First-principles data

At the MACE-MPA-0+D3(BJ) (machine-learned potential) level, ZnIn₂SiN₄ (I4̄2m, No. 121) (with the lattice vectors of ZnIn₂GeN₄) (remark: without LO-TO splitting) shows a highest-frequency Γ mode without LO–TO splitting of 711 cm⁻¹.
According to DFT (r2SCAN), InGa₂BP₄ (Pm, No. 6) has an average P-site bond length (first coordination sphere) of 2.276 angstrom.
According to DFT (LDA), Ba₂ZrPtO₆ (Fm3̄m, No. 225) (remark: doubtful) has an effective mass of electrons of 0.42 mₑ.
According to PET-MAD-S 1.6 (machine-learned potential), Ra2ZnSeO6 (Fm-3m) (remark: without LO-TO splitting) has a highest-frequency Γ mode without LO–TO splitting of 573 cm⁻¹.
At the rev-vdW-DF2 level, RbK2NaBr4 (P2/m) (+1.5% biaxial strain in the (001) plane) shows a volume of 35.9 Å3/atom.
At the DFT (PBEsol) level, PtCuAsS₂ (Cmc2₁, No. 36) shows a N(E) within ~0.4 eV of E_F of 0.209 states/eV per atom and a highest Gamma-point phonon wavenumber of the calculated cell of 369.8 cm⁻¹.
At the mTASK level, CsBe₄P₂As (P4/mmm, No. 123) shows a hole effective mass (harmonic mean over directions) of 0.371 mₑ.
At the DFT (PBEsol) level, TaNiSb (P6₃/mmc, No. 194) (remark: doubtful) shows a N(E) within ~0.2 eV of E_F of 0.712 states/eV per atom and a c-axis Drude plasma frequency of 3.402 eV.
At the hybrid DFT (HSE06) level, Sc₄HfTiIn₆ (I4/mmm, No. 139) ((001) biaxial strain, ε = +0.75%) (remark: doubtful) shows an energy relative to the unstrained structure of 1.167 meV atom⁻¹ and a direction-averaged in-plane stress σ_ip (positive for tension) of 1.114 GPa.
According to DFT (LDA), ZnAl2SnN4 (I-4) (on the lattice of ZnGa2SnN4) has a calculated direct band gap of 1.570 eV.
At the GFN1-xTB (tight binding) level, In4P3Sb (I-42m) shows a volume of 28.1 Å3/atom.
At the r²SCAN+rVV10 level, Ba₃Ga₄O₉ (R3̄m, No. 166) shows an effective mass of electrons of 0.26 mₑ.
According to DFT (PBEsol), Ir₄PdAuZn₆ (I4/mmm, No. 139) (uniaxial ε_[001] = +2%, ε_⊥ = 0) (remark: without LO-TO splitting) has a highest-frequency Γ mode without LO–TO splitting of 231 cm⁻¹.
At the HISS level, CrCoNi₂ (P4/mmm, No. 123) (with the lattice vectors of CrCoPt₂) (remark: doubtful: it relaxed to a cell whose proportions differ from the given one's by over 8%) shows a softest optical mode frequency at q = 0 (negative if unstable) of 130.1 cm⁻¹.
According to PET-OMat-S (machine-learned potential), SrPdZnAl₂ (I4mm, No. 107) has a bulk modulus of 59 GPa.
According to PBEsol+SOC, SnGe (P6₃mc, No. 186) (uniaxial strain ε = -1% along [0001]) has a N(E) within ~0.2 eV of E_F of 0.037 states/eV per atom.